Ni3Al4O9 [Cm] by DFT-r2SCAN => magnetic moment 0.00 μ_B/atom